Calculated properties

Crystal; Space group; Case; Method; DOS near EF (about ±0.2 eV) [states/eV per atom]
ScV2In4; I4/mmm; at a pressure of 8 GPa; PBEsol; 0.614